When CdPdNiIn (F-43m) is calculated with PBEsol, the V/N is 15.8 A^3/atom.